Simulation summary

When Co2PtNi3Si6 (cobalt platinum nickel silicide) (Pm) is calculated with GGA-PBE, the lattice parameter along the a axis is 5.664 Å, the b is 3.302 Å, the lattice constant c is 7.792 Å and the β angle of the conventional unit cell is 95.53 degrees.
We ran LDA on Al3Ga5N3As5 (P3m1) and found that its lattice parameter along the a axis is 3.668 Å, its lattice constant c is 24.12 Å, its crystal density is 4.999 g/cc, its average nearest-neighbor distance ⟨dNN⟩ is 2.149 Å and its mean separation ⟨d⟩ between arsenic and its 4 closest neighbors is 2.361 Å.
When Ti6GaPb intermetallic (P-6m2) is calculated with GGA-PBE, the lattice parameter along the a axis is 5.855 Å and the lattice constant c is 4.741 Å.
We ran GGA-PBE on a substitutional Al impurity at the Zn site (site 2 of 2) in ordered Cd0.5Zn0.5O (P3m1) (1-in-8 replacement) and found that its lattice parameter along the a axis is 3.422 Å, its lattice constant c is 11.44 Å, its average distance from the dopant site to its 4 nearest neighbors is 1.843 Å and its volume change per atom is -0.468 %.
When WMoSi4 (P4/mmm) is calculated with GGA-PBEsol, the lattice parameter along the a axis is 3.200 Å, the lattice constant c is 7.828 Å, the crystal density is 8.122 g/cc, the average nearest-neighbor distance ⟨dNN⟩ is 2.595 Å and the minimum distance between any two atoms is 2.576 Å.
We ran GGA-PBEsol on a substitutional As impurity at the Si site (next to 1 Ge and 3 Si) in ordered Ge0.25Si0.75 (P-6m2) (1-in-24 replacement) and found that its lattice parameter along the a axis is 3.887 Å, its lattice constant c is 12.73 Å, its average distance from the dopant site to its 4 nearest neighbors is 2.458 Å and its volume change per atom is 0.347 %.
We ran GGA-PBEsol on a substitutional I impurity at the Te site (site 5 of 6) in a sheet of BiSb3Te6 (1-in-12 replacement) and found that its lattice parameter along the a axis is 4.271 Å, its b is 7.550 Å, its geometric thickness (center to center of the outermost atoms) is 7.548 Å, its average distance from the dopant site to its 3 nearest neighbors is 3.234 Å and its change in the in-plane area per atom is 2.496 %.
When Al3Ga2NP4 (Cm) is calculated with GGA-PBEsol, the lattice parameter along the a axis is 12.30 Å, the b is 3.706 Å, the lattice constant c is 9.105 Å, the crystal density is 3.323 g/cc, the average nearest-neighbor distance ⟨dNN⟩ is 2.186 Å and the β angle of the conventional unit cell is 120.4 degrees.